DFT-r2SCAN gives Be₂MnP₂ [P4₂/nmc] a shear modulus G of 42 GPa and an E of 107 GPa.
DFT-r2SCAN predicts that Al2O3 [R-3] has a shear modulus G of 97 GPa and an E of 249 GPa. Measurements on Al2O3 (phase not stated) find a Young's modulus of 386 GPa (ceramic, 99.9% alumina). Measurements on Al2O3 (α (corundum), R-3c) find a shear modulus of 152 GPa (ceramic, 99.5% alumina, 3.87 g/cm3).
DFT-r2SCAN predicts that Sn₃ZrO₈ [Pmn2₁] has an atomic volume of 12.3 A^3/atom.
DFT-r2SCAN predicts that HfH₂S [Pmmn] has a shear modulus G of 85.8 GPa and an E of 211 GPa.